First-principles data

1. anti-NiAs-type niobium mononitride: r2SCAN+D3(BJ)+SOC density of states within about 0.4 eV of the Fermi energy 0.189 states/eV per atom
2. Heusler FeCo2Ge (Fm-3m), Zn substituting for Fe, 1 in 8: r2SCAN+rVV10 density of states within about 0.4 eV of the Fermi energy 0.196 states/eV per atom, spin polarization P close to the Fermi level 62.89 %, M_tot per cell 42 μB, maximum site-projected spin moment 3.088 μB
3. AgSbS3 (C2/m): hybrid DFT (HSE06) density of states within about 0.4 eV of the Fermi energy 0.338 states/eV per atom
4. Al3CuMoNb (P6_3mc): DFT (LDA) density of states within about 0.4 eV of the Fermi energy 0.380 states/eV per atom
5. RhMnBaP2 (I-4m2), Co incorporated on the Mn sublattice, 1 out of 5: DFT (r2SCAN) density of states within about 0.4 eV of the Fermi energy 0.457 states/eV per atom
6. NbAlCN (P3m1): HISS density of states within about 0.4 eV of the Fermi energy 0.358 states/eV per atom
7. Sc4PdNi2Zn (R-3m), Mn substituting for Sc (next to 4 Ni, 1 Pd and 3 Zn), 1 in 16: DFT (PBEsol) density of states within about 0.4 eV of the Fermi energy 0.747 states/eV per atom, spin polarization P close to the Fermi level -2.62 %, M_tot per cell 3.728 μB, maximum site-projected spin moment 3.595 μB
8. MoP2 (molybdenum diphosphide) (Cmc2_1): HSE12 density of states within about 0.4 eV of the Fermi energy 0.104 states/eV per atom